Q: What does DFT (PBEsol) give for Sn on the Hf site in rock-salt hafnium mononitride (#225) (x_Sn = 25%) (remark: doubtful)?
A: The density of states within about 0.4 eV of the Fermi level is 0.346 states/eV per atom.

Q: What does DFT (PBEsol) give for neutral Ga on the Al site in AlGa3N2As2 (#35) (32 atoms/cell) (remark: doubtful)?
A: The density of states within about 0.4 eV of the Fermi level is 0.118 states/eV per atom.